## SiO₂(101) (α-cristobalite, 4.9 single silanols/nm²), band of the Si-O stretch of O bonded to Si and Zn (mixed with the Zn-O stretch of O bonded to Si and Zn; one mode per cell) at the reacting site before the step Zn-O-H* + HfCl4 → Zn-O-HfCl3* + HCl (earlier: ZnMe2 binds at O-H and loses Me as CH4, then H2O replaces the grafted group's Me with OH, releasing CH4), A_cell = 1.6 nm²
rev-vdW-DF2 results
remark: such values missed their lab check in r2SCAN+rVV10
ν̃_harm: 1042 cm^-1